{"compound": "low-density amorphous InGaZnO₄ (5.53 g/cm³)", "system": "O atom (neighbours Zn at 2.04 Å (which has 5 O), Zn at 2.06 Å (4 O), In at 2.07 Å (5 O), In at 2.10 Å (5 O)), quenched sample no. 3, free of defects, convolved with a 1 eV broadening function, energies calibrated on the observed peak of ZnO", "method": "LAK with a full core hole on r2SCAN geometries", "remark": "such values missed their lab check; a learned potential made the glass", "onset energy of the oxygen K-edge NEXAFS spectrum at the 0.25 Mb level [eV]": 531.70, "spectral centroid E_c of the oxygen K-edge absorption in the range 528 to 548 eV [eV]": 538.25, "O K-edge XANES peak energy (peak 1 of 4) [eV]": 533.4, "energy of the 2nd of 4 peaks in the O K-edge XANES [eV]": 535.0, "O K-edge absorption peak energy (3rd of 4 peaks) [eV]": 537.4, "4th peak energy in O K-XANES (of 4 peaks) [eV]": 544.9}
{"compound": "H-terminated Si(001)-(2×1) with nonrebonded SB steps", "system": "reaction H* + H* → H2(g) (recombinative desorption) at two neighbouring atoms of a step's edge (Ge-H and Ge-H), A = 4.73 nm² per surface cell", "method": "rev-vdW-DF2//r2SCAN+rVV10", "remark": "not checked against measurements; a state with two lone dangling bonds may have a lower, spin-polarized form; its electronic state is in doubt", "E_rxn to fully separated products [eV]": 1.63}
{"compound": "O-covered NbSi₂(101̄2) surface with Si termination (atomic O adlayer)", "system": "in-plane cell area 1.53 nm²", "method": "rev-vdW-DF2", "remark": "not checked against measurements; the surface itself rearranges", "adlayer formation energy per adsorbate at 2.0/nm², with gas-phase O₂ as the reference state [eV]": -3.85, "adlayer formation energy per adsorbate at 5.9/nm², with gas-phase O₂ as the reference state [eV]": -3.80, "adlayer formation energy per adsorbate at 7.8/nm², with gas-phase O₂ as the reference state [eV]": -3.77, "adlayer formation energy per adsorbate at 11.7/nm², with gas-phase O₂ as the reference state [eV]": -3.76, "adlayer formation energy per adsorbate at 13.7/nm², with gas-phase O₂ as the reference state [eV]": -3.75, "adlayer formation energy per adsorbate at 15.6/nm², with gas-phase O₂ as the reference state [eV]": -3.72}
{"compound": "interstitial B at the Σ5 (210)[001] symmetric tilt grain boundary in CsCl-type NiAl", "system": "2.73 solute atoms per nm²", "method": "PBEsol + Landauer transport", "remark": "the same calculation in r2SCAN missed its lab check on pure metals' clean boundaries; may not be converged", "segregation-induced change in GB specific resistance [fΩ m²]": 0.077, "Sharvin-corrected specific resistance [fΩ m²]": 0.860, "average reflection probability R [%]": 46.8, "G/A (Landauer) [×10¹⁵ S/m²]": 0.5446}